Computed values

BEEF-vdW predicts that trigonal In5AlN4As2 in P3m1 has a density of states within about 0.4 eV of the Fermi level of 0.156 states/eV per atom.
r²SCAN+SOC gives a neutral Ge vacancy (site 1 of 8) in Sn3SiGe4 in Cm (48-atom cell) (remark: doubtful: a label or description may not fit the structure that was computed) a density of states within about 0.4 eV of the Fermi level of 0.159 states/eV per atom.